| formula | system | theory | remark | E_elec(RC) rel. to isolated reactants [kJ/mol] | electronic energy of intermediate I1 (bond retained, non-aqua ligand newly attached to the metal) measured from the separated-reactant limit [kJ/mol] | ΔE(TS2, H transfer) relative to separated reactants [kJ/mol] | second-intermediate electronic energy (bond not yet cleaved, incoming non-water group coordinated to the metal, zero at infinitely separated reactants) [kJ/mol] | ΔEel(TS3, Nb–N cleavage + H transfer) vs. separated reactants [kJ/mol] |
|---|---|---|---|---|---|---|---|---|
| the aqueous cleavage of the Nb-N bond of NbO(OH)2-NHNbO(OH)2 (a cluster model of the oxidised surface of a nitride of Nb) by H2O2 (keeping its O-O bond) | 3 further explicit waters, etchant at 1 mol/L, a path on which the metal first binds the new group | ωB97M-V/SMD//B3LYP-D4 | this method missed its lab check; includes the metal's uptake of water; the metal may hold too few waters; forms with a further bridge, which can be much lower, were left out | -147.4 | -155.5 | -142.4 | -159.2 | -134.3 |